The reaction P-O + H2 → P-H + H-O of one molecule with one P-O bond in Si$_{32}$P$_4$O$_{74}$ model of phosphosilicate glass with one phosphorus atom per eight silicon atoms (at one 1.58 Å bond picked for a low transition state, with the attacked P bonded to 4 O, and the leaving O to 1 P and 1 Si at an angle of 143° to the bond, with the molecule beside it, before it reacts) was studied in r2SCAN+rVV10 (remark: the glass is a bond-switching model), where its Bader charge of the attacked P equals 3.77 e, its Bader charge of the leaving O equals -1.60 e, its Bader charge of the molecule's attacking H equals -0.05 e and its Bader charge of the transferred H equals 0.05 e.